First-principles data

The (110) face of MoRh$_{2}$O$_{6}$ in P4$_{2}$/mnm, no. 136 (top layer O (out of 3 O), then 2 O (out of 3 O) and Rh$_{4}$Mo$_{2}$O$_{6}$) was studied in r2SCAN, where its surface energy equals 1.3 J/m2.
Within r2SCAN, the (10-14) face of Fe$_{2}$TmO$_{4}$ in R-3m, no. 166 (top layer O, then FeO) is found to have a surface energy of 1.1 J/m2.
Within r2SCAN with HSE06 band edges, a sulfur-for-phosphorus substitution (S$_{P}$) in zinc tetraphosphide in P4$_{1}$2$_{1}$2, no. 92 (8b site (0.01, 0.9, 0.13), under growth conditions most favorable to the defect) is found to have a formation energy with Fermi level at valence band top (charge +1) of 0.28 eV, a formation energy with Fermi level at valence band top (charge 0) of 1.48 eV and a formation energy with Fermi level at valence band top (charge -1) of 2.46 eV.
Within r2SCAN, the (21-1) face of Y$_{15}$GdO$_{24}$ in C2, no. 5 (top layer 3 O, then 3 O, 3 O, 3 O and 6 Y, from the bulk band edges) is found to have an ionization energy of 6.1 eV.